Computed values

We ran r²SCAN on C on O's site next to Si on Hf's site in HfZrO4 in Pc (polar orthorhombic phase, Hf and Zr in alternate (001) planes, charge +4, at a 4-fold site of O, C1 symmetry, local vibrational mode: the 4th highest of 5) (remark: its lab check passed, but had no case like this) and found that its ¹²C→¹³C isotope shift of the harmonic frequency for the defect's C atom is -2.9 cm-1 and its ²⁸Si→³⁰Si isotope shift of the harmonic frequency for the defect's Si atom is -6.8 cm-1.